| Formula | Case | Method | Remark | WF after adsorption [eV] |
|---|---|---|---|---|
| ruthenium (0001) bearing a complete H adlayer in the fcc positions | reacted CF3COOH (turned into C2H2F3O2 (with H from the slab, on Ru)), adsorbed at a surface density of 0.99 × 10¹⁴ per cm² | r2SCAN on r2SCAN+rVV10 geometries | other products may be lower | 5.14 |